At the rev-vdW-DF2 level, a bismuth substitutional on tantalum in TaVN [P3m1] (on 1 of 9 sublattice sites) shows a DOS near EF (about ±0.4 eV) of 0.638 states/eV per atom.